DFT results

1. V4AgGaC2 (P-6m2), (11-20) surface, 4.3 Å film: HSE calculated electronic band gap 0.00 eV